| compound | symmetry | theory | result | measured |
|---|---|---|---|---|
| WOs2C2 | P63/mmc | DFT (r2SCAN) | density 17.80 g cm⁻³; cohesive energy 7.62 eV/atom; N(E_F) 0.525 per eV per atom | - |
| KPt4 | P63/mmc | DFT (r2SCAN) | density 9.71 g cm⁻³; signed distance to the hull of all other phases (positive above) 197 meV per atom; cohesive energy 4.71 eV/atom; N(E_F) 0.93 per eV per atom | - |
| monoclinic In2 Ir2 Pt1 S2 | C2/m, #12 | hybrid DFT (HSE06) | density 11.34 g cm⁻³; signed distance to the hull of all other phases (positive above) 32 meV per atom | - |
| Ti8SbSi15O47F | P1 | r²SCANh | density 3.29 g cm⁻³ | - |
| orthorhombic Cu2 O1 | Aem2, #39 | r²SCAN+U | density 5.97 g cm⁻³; signed distance to the hull of all other phases (positive above) 37 meV per atom | Cu2 O1 (cubic, Pn-3m): density 6 g/cm³ |
| hexagonal Mo3 O8 Zn2 | P6_3mc, #186 | r²SCAN+U | density 6.35 g cm⁻³; signed distance to the hull of all other phases (positive above) 94 meV per atom | - |
| Ba2TeSe | R-3m | r²SCAN+rVV10 | density 5.06 g cm⁻³; signed distance to the hull of all other phases (positive above) 12 meV per atom; cohesive energy 4.66 eV/atom | - |
| monoclinic O8 Te1 Th3 | Cm, #8 | r²SCAN+rVV10 | density 9.22 g cm⁻³; signed distance to the hull of all other phases (positive above) 80 meV per atom; cohesive energy 7.09 eV/atom | - |
| trigonal K6 Mo2 O9 | P-3m1, #164 | DFT (r2SCAN) | density 2.71 g cm⁻³; signed distance to the hull of all other phases (positive above) 48 meV per atom; cohesive energy 4.55 eV/atom | - |
| monoclinic Hf1 Mn1 N5 Sc2 U1 | Cm, #8 | DFT (r2SCAN) | density 8.69 g cm⁻³; signed distance to the hull of all other phases (positive above) 115 meV per atom; cohesive energy 6.38 eV/atom; N(E_F) 0.27 per eV per atom | - |
| Tm15Co16Ni17 | F-43m | DFT (r2SCAN) | density 10.67 g cm⁻³; signed distance to the hull of all other phases (positive above) 31 meV per atom; N(E_F) 0.63 per eV per atom | - |
| orthorhombic In1 O10 Ta1 Ti2 Zn2 | Pbcm, #57 | r²SCANh | density 5.80 g cm⁻³; signed distance to the hull of all other phases (positive above) 60 meV per atom | - |
| orthorhombic Mg2 S4 Sn1 | Cmmm, #65 | r²SCAN+rVV10 | density 3.48 g cm⁻³; signed distance to the hull of all other phases (positive above) -4 meV per atom; cohesive energy 3.95 eV/atom | Mg2 S4 Sn1 (orthorhombic, Pnma): density 3.237 g/cm³ (single crystal, calculated from X-ray cell) |
| trigonal Cu1 Te1 | P-3m1, #164 | r²SCAN+D4 | density 6.73 g cm⁻³; N(E_F) 0.53 per eV per atom | Cu1 Te1 (orthorhombic, Pmmn): density 7.09 g/cm³ (298 K) |
| triclinic MoO3·H2O | - | DFT (r2SCAN) | density 3.39 g cm⁻³; signed distance to the hull of all other phases (positive above) 19 meV per atom; cohesive energy 4.71 eV/atom | density 3.4 g/cm³ (triclinic) |
| monoclinic Au2 Ca2 Cu1 | C2/c, #15 | DFT (r2SCAN) | density 8.06 g cm⁻³; signed distance to the hull of all other phases (positive above) 96 meV per atom; cohesive energy 3.56 eV/atom; N(E_F) 0.36 per eV per atom | - |